DFT results

We ran r²SCAN on Mg3Ni4Ge4 in Immm and found that its main component V_zz of the EFG tensor at Ni is -2.25 ×10²¹ V/m², its η_Q(Ni) is 0.38, its Ni NQCC (absolute value) is 8.81 MHz and its highest zero-field quadrupole resonance frequency of the Ni nuclei is 4.51 MHz.